Calculated properties

Task: estimate the r²SCAN result for a pair of substitutional Al and P atoms on the Ru sublattice of elemental ruthenium (No. 194) (96-site supercell, 5.00 Å apart, on lattice sites 5.06 Å apart, sharing 1 host neighbour) (remark: this method missed its lab check on indium's pairs in Cu and Ag; the interaction reaches far, so further shells and periodic images may matter).
Answer: binding energy (positive for attraction) 0.099 eV